Computed values

Compound; Space group; Case; Theory; Remark; Substitution energy [eV]
half-Heusler YPtBi; -; antimony on the bismuth site (Sb_{Bi}), 1 in 8; MACE-MPA-0 (machine-learned potential); -; -0.5
ilmenite-type MgSnO3; R-3; In substituting for Sn, 1 in 8; r2SCAN+rVV10; doubtful: it includes the strain energy of another functional's geometry; 2.8
Tl-Bi compound TlBi2; P6/mmm; cadmium on the thallium site (Cd_{Tl}), 1 in 12; SCAN; doubtful: it includes the strain energy of another functional's geometry; 0.3
Y2ScAlN4; R-3m; C substituting for N (next to 3 Al and 3 Y), 1 in 16; BLYP; doubtful: it includes the strain energy of another functional's geometry; 3.6